Computed values

amorphous Nb2O5, reaction Nb-O + HF → Nb-F + H-O of one molecule with one Nb-O bond, at one 1.9 Å bond picked as typical, with the attacked Nb bonded to 6 O, and the leaving O to 3 Nb at angles of 106° and 131° to the bond / PBE0-D3(BJ) on r2SCAN+rVV10 geometries (remark: barely checked against measurements; a learned potential made the glass; other bonds change too; probably about 0.2 eV too low, to judge by coupled cluster on molecules; the search is unsure in glasses with a metal; includes the molecule's move from another atom, where it may react more easily; the attacked bond doesn't fully break) / activation barrier (from the molecule's lowest state beside the bond) 0.66 eV
H loss from cyclo[C(CH3)(O)CHCCHCH]* to the surface, giving cyclo[C(CH3)(O)CHCCCH]* + H*, on Rh(100) / rev-vdW-DF2 / C-H distance in the transition state (breaking bond) 1.68 Å / magnitude of the transition state's imaginary frequency (rigid slab) 774 cm-1 / net Bader charge on the adsorbate in the transition state -0.83 e / zero-point correction to the forward barrier -0.14 eV
non-crystalline Ga2O3, Ga atom (neighbours O at 1.81, 1.85 and 1.88 Å; H at 1.56 Å; nearest metal Ga at 3.08 Å; 1.56 Å from the defect) at an O vacancy holding one H (charge 0; as H on metal; the missing O was bonded to 3 Ga; nearest metals Ga at 1.9 Å, Ga at 2.1 Å, Ga at 2.3 Å, Ga at 3.1 Å and Ga at 3.1 Å) / LAK on r2SCAN geometries (remark: not checked against measurements; a learned potential made the glass; the isotropic part lacks core polarization; this form is never the stable one in HSE06) / isotropic ⁶⁹Ga hyperfine coupling 420 MHz / principal ⁶⁹Ga hyperfine value (smallest in size) 408 MHz / principal ⁶⁹Ga hyperfine value (middle in size) 408 MHz / principal ⁶⁹Ga hyperfine value (largest in size) 445 MHz
gas-phase ligand-exchange reaction SiH3F + BH3 → SiH4 + BH2F / ωB97M-V//ωB97X-D3(BJ) (remark: not checked against measurements) / reaction enthalpy at 298 K -25.8 kJ/mol / Gibbs energy of reaction at 100 °C and 1 bar -25.9 kJ/mol / Gibbs energy of reaction at 200 °C and 1 bar -25.8 kJ/mol / Gibbs energy of reaction at 300 °C and 1 bar -25.7 kJ/mol / Gibbs energy of reaction at 400 °C and 1 bar -25.5 kJ/mol
SiO2 on Si(111) (model 2), O atom (bonded to 1 Si at 1.55 Å; 0.0 Å from the defect's centre; 0.8 Å into the amorphous SiO2 from the interface) at an O dangling bond (backed by one Si) (charge -1; 0.8 Å into the amorphous SiO2 from the interface) in a stack / PBEsol ΔSCF on HSE06 geometries (remark: atoms' shifts narrowly missed their lab check; one small model of the interface) / core-level O 1s binding-energy shift (relative to the mean line inside the amorphous SiO2 without the defect) -5.15 eV / initial-state part of the O 1s shift (relative to the mean line inside the amorphous SiO2 without the defect) -3.08 eV / final-state (screening) part of the O 1s shift (relative to the mean line inside the amorphous SiO2 without the defect) -2.07 eV
amorphous In-Ga oxide (In:Ga = 1:2), O atom (bonded to 3 Ga; 2.99 Å from the defect) at an O vacancy (charge 0; the missing O was bonded to 1 In and 2 Ga; nearest metals Ga at 1.7 Å, In at 1.8 Å, Ga at 2.4 Å, Ga at 3.4 Å and Ga at 3.4 Å) / LAK on r2SCAN geometries (remark: such values missed their lab check; a learned potential made the glass; it may ionize in a larger cell) / quadrupole coupling C_Q of ¹⁷O 5.73 MHz
(111) surface of CdF2, reaction CdI* + F* → Cd vacancy + CdFI(g) at a top Cd atom (originally bonded to 7 F), simulation cell with a 1.50 nm² cross-section parallel to the surface / r2SCAN+rVV10 (remark: not checked against measurements) / desorption energy of the etch product 4.72 eV
RhAl (Pm-3m), Ca impurity, element-rich limits at μi = μi(pure element) or where a vacancy formation energy reaches zero, other compounds neglected / PBEsol on r2SCAN geometries (remark: the same calculation in r2SCAN missed its lab check; this route is in doubt) / equilibrium activation energy of diffusion by Al vacancies, from its most stable site (Rh-rich) 2.09 eV / equilibrium activation energy of diffusion by Al vacancies, from its most stable site (Al-rich) 4.03 eV
a free-standing (101) film of 5 cation layers cut from polar orthorhombic (Pca21) ZrO2, polar axis c, bare / r2SCAN+rVV10 (remark: not checked against measurements; includes the effect of the field from its faces' net charge; it may have no barrier to the lower form; only metastable) / excess stress per face along the cell's 5.06 Å edge (positive if tensile) -1.55 N/m / excess stress per face perpendicular to the cell's 5.06 Å edge (positive if tensile) 3.54 N/m / magnitude of the shear excess stress per face along the cell's 5.06 Å edge 0.11 N/m
MoCl5 adsorbed on bare Ti(0001), coverage 0.84 per nm², intact / r2SCAN+rVV10 (remark: this method missed its lab check; the slab's magnetism is unchecked; the slab's magnetism is probably much exaggerated; at best metastable, as a reacted form is lower in r2SCAN+rVV10) / adsorption energy (negative if bound) -8.86 eV
TiB2 (P6/mmm), Au on Ti's site / RPBE on r2SCAN geometries (remark: not checked against measurements; may not be converged with the cell's size) / solution energy (against bulk Au and bulk Ti) 7.25 eV
product complex of the gas-phase silylation Rh(EtCp)(cod) + SiH4 → Rh(SiH3)(cod) + EtCpH, singlet; EtCpH: 1-ethylcyclopentadiene, cod: 1,5-cyclooctadiene / r2SCAN-D4//ωB97X-D3(BJ) (remark: not checked against measurements) / enthalpy at 298 K relative to the separated reactants 32.4 kJ/mol
SiO2/4H-SiC(1-100) interface, Si atom (bonded to 3 O at 1.65 to 1.72 Å; 1.5 Å from the defect's centre; 5.5 Å into the amorphous SiO2 from the interface) at an O vacancy (charge 0; 4.6 Å into the amorphous SiO2 from the interface) in a stack / PBEsol ΔSCF on HSE06 geometries (remark: atoms' shifts narrowly missed their lab check; one small model of the interface; the frozen core made Si's shifts 12% too large in test molecules; includes this model's interface dipole) / core-level Si 2p binding-energy shift (relative to the mean line inside the 4H-SiC without the defect) 2.14 eV / initial-state part of the Si 2p shift (relative to the mean line inside the 4H-SiC without the defect) 1.52 eV / final-state (screening) part of the Si 2p shift (relative to the mean line inside the 4H-SiC without the defect) 0.62 eV
Ge, arsenic–vacancy pair (E center) (AsGe–VGe), net spin moment: 0 μB for charge -1, 1 μB for charge -2 / HSE06 hybrid DFT (remark: the spin is unsure; depends on the cell's size; such values missed their lab check) / relaxation energy (charge -1, from the geometry of charge -2) 0.05 eV / Huang Rhys factor (charge -1, from the geometry of charge -2) 5.7 / effective phonon energy (charge -1, along the -1/-2 configuration coordinate) 9 meV / relaxation energy (charge -2, from the geometry of charge -1) 0.08 eV / Huang Rhys factor (charge -2, from the geometry of charge -1) 9.6 / effective phonon energy (charge -2, along the -1/-2 configuration coordinate) 8 meV
the gas-phase ligand exchange AlHCl2 + AlH3 → AlH2Cl + AlH2Cl / r2SCAN-D4//ωB97X-D3(BJ) (remark: not checked against measurements) / reaction enthalpy at 298 K -5.9 kJ/mol
OH-terminated bixbyite In2O3(111) with a bridging OH density of 3.4 nm⁻², O atom (in C4H13N2OSn; bonded to H and Sn) of the adsorbed product of the step O-Sn(NMe2)3* + H2O → O-Sn(NMe2)2(OH)* + HNMe2 (earlier: Sn(NMe2)4 binds at O-H and loses NMe2 as HNMe2), coverage 0.56 × 10¹⁴ cm⁻² / r2SCAN on r2SCAN+rVV10 geometries (remark: the product may have lower forms) / Bader charge of O (ground state) -1.25 e / Bader charge of O (with the core hole, counting its charge) -0.77 e / adsorbate's gain of Bader electrons with the core hole (which overstates the charge transfer) 0.22